{"compound": "BeCdSi₂As₄", "space_group": "I4̄", "system": "for T = 300 K", "method": "r2SCAN meta-GGA", "cubic anharmonic force as a percentage of the harmonic force at classical thermal displacements": 16, "percent of heat-carrying phonon scattering due to four-phonon processes": 9, "coherence contribution to lattice thermal conductivity in percent": 0.00}
{"compound": "Sr₄P₂Se", "space_group": "Fd3̄m", "system": "for T = 300 K", "method": "r2SCAN+rVV10", "cubic anharmonic force as a percentage of the harmonic force at classical thermal displacements": 20, "percent of heat-carrying phonon scattering due to four-phonon processes": 5, "coherence contribution to lattice thermal conductivity in percent": 6}
{"compound": "ZnF₃", "space_group": "R3̄c", "system": "for T = 300 K", "method": "r2SCAN meta-GGA", "cubic anharmonic force as a percentage of the harmonic force at classical thermal displacements": 26, "percent of heat-carrying phonon scattering due to four-phonon processes": 7, "coherence contribution to lattice thermal conductivity in percent": 8}
{"compound": "ZrTeSeS", "space_group": "P2₁/m", "system": "for T = 600 K", "method": "r2SCAN+rVV10", "cubic anharmonic force as a percentage of the harmonic force at classical thermal displacements": 25, "percent of heat-carrying phonon scattering due to four-phonon processes": 9, "coherence contribution to lattice thermal conductivity in percent": 7}
{"compound": "AgZn₂BO₄", "space_group": "I4̄2m", "system": "for T = 600 K", "method": "r2SCAN meta-GGA", "cubic anharmonic force as a percentage of the harmonic force at classical thermal displacements": 24, "percent of heat-carrying phonon scattering due to four-phonon processes": 24, "coherence contribution to lattice thermal conductivity in percent": 13}
{"compound": "GaAlP₂", "space_group": "R3m", "system": "for T = 300 K", "method": "r2SCAN meta-GGA", "cubic anharmonic force as a percentage of the harmonic force at classical thermal displacements": 16, "percent of heat-carrying phonon scattering due to four-phonon processes": 6, "coherence contribution to lattice thermal conductivity in percent": 0.00}
{"compound": "Ba₃SrMg₂Si₄O₁₄", "space_group": "Cm", "system": "for T = 300 K", "method": "r2SCAN meta-GGA", "cubic anharmonic force as a percentage of the harmonic force at classical thermal displacements": 14, "percent of heat-carrying phonon scattering due to four-phonon processes": 7, "coherence contribution to lattice thermal conductivity in percent": 17}
{"compound": "ZnGaAlSe₄", "space_group": "I4̄", "system": "for T = 300 K", "method": "r2SCAN meta-GGA", "cubic anharmonic force as a percentage of the harmonic force at classical thermal displacements": 18, "percent of heat-carrying phonon scattering due to four-phonon processes": 7, "coherence contribution to lattice thermal conductivity in percent": 1}
{"compound": "TmP₅ (thulium pentaphosphide)", "space_group": "P2₁/m", "system": "for T = 600 K", "method": "r2SCAN meta-GGA", "cubic anharmonic force as a percentage of the harmonic force at classical thermal displacements": 23, "percent of heat-carrying phonon scattering due to four-phonon processes": 6, "coherence contribution to lattice thermal conductivity in percent": 4}
{"compound": "Sr₂Ni₂ZrS₅", "space_group": "C2/m", "system": "for T = 300 K", "method": "r2SCAN meta-GGA", "cubic anharmonic force as a percentage of the harmonic force at classical thermal displacements": 24, "percent of heat-carrying phonon scattering due to four-phonon processes": 12, "coherence contribution to lattice thermal conductivity in percent": 8}
{"compound": "MgHfO₃ (magnesium hafnate)", "space_group": "R3̄", "system": "for T = 600 K", "method": "r2SCAN meta-GGA", "cubic anharmonic force as a percentage of the harmonic force at classical thermal displacements": 20, "percent of heat-carrying phonon scattering due to four-phonon processes": 8, "coherence contribution to lattice thermal conductivity in percent": 12}
{"compound": "Ca₄Bi₂O₉", "space_group": "P3̄c1", "system": "for T = 600 K", "method": "r2SCAN meta-GGA", "cubic anharmonic force as a percentage of the harmonic force at classical thermal displacements": 24, "percent of heat-carrying phonon scattering due to four-phonon processes": 7, "coherence contribution to lattice thermal conductivity in percent": 18}
{"compound": "RbEuSiS4", "space_group": "P212121", "system": "at 300 K", "method": "r2SCAN+rVV10", "cubic anharmonic force as a percentage of the harmonic force at classical thermal displacements": 20, "percent of heat-carrying phonon scattering due to four-phonon processes": 12, "coherence contribution to lattice thermal conductivity in percent": 11}
{"compound": "half-Heusler LiAlSi", "system": "for T = 300 K", "method": "r2SCAN meta-GGA", "cubic anharmonic force as a percentage of the harmonic force at classical thermal displacements": 19, "percent of heat-carrying phonon scattering due to four-phonon processes": 5, "coherence contribution to lattice thermal conductivity in percent": 1}
{"compound": "CrVO4-type thallium(III) phosphate", "system": "for T = 300 K", "method": "r2SCAN meta-GGA", "cubic anharmonic force as a percentage of the harmonic force at classical thermal displacements": 13, "percent of heat-carrying phonon scattering due to four-phonon processes": 22, "coherence contribution to lattice thermal conductivity in percent": 8}
{"compound": "Ba₅Bi₂O₁₀", "space_group": "Cc", "system": "for T = 300 K", "method": "r2SCAN meta-GGA", "cubic anharmonic force as a percentage of the harmonic force at classical thermal displacements": 18, "percent of heat-carrying phonon scattering due to four-phonon processes": 19, "coherence contribution to lattice thermal conductivity in percent": 53}